- Ag1 Ga5 S4 Se4 (space group P$\bar{4}$2m, #111): r2SCAN meta-GGA cell volume per atom 23.5 A^3/atom
- (110)-oriented Pd1 Si1 Sr1 surface (space group P2$_1$3, #198): r2SCAN meta-GGA surface formation energy 1.09 J/m²